First-principles data

r2SCAN gives the (021) facet of TaGa2 in Cmcm a specific surface energy of 1.8 J/m².
r2SCAN gives the (231) facet of Ba5AlI4 in I4/m a specific surface energy of 0.3 J/m².
r2SCAN gives the (211) facet of SrPd2Au4 in I4/mmm a specific surface energy of 1.0 J/m².
PBEsol gives the (001) facet of Sc5Ge4 in Pnma (remark: perhaps lowered by a distortion) a specific surface energy of 1.5 J/m².
r2SCAN+rVV10 gives the (321) facet of Cs4O in I41/amd (remark: perhaps lowered by a distortion) a specific surface energy of 0.1 J/m².
r2SCAN predicts that the (101) surface of BeGa2Te4 in I-4 (remark: may be polar) has a specific surface energy of 0.4 J/m².
r2SCAN gives the (211) surface of A15 V3As in Pm-3n a specific surface energy of 2.3 J/m².
r2SCAN predicts that the (10-11) facet of KCu3Te3 in R-3 has a specific surface energy of 0.3 J/m².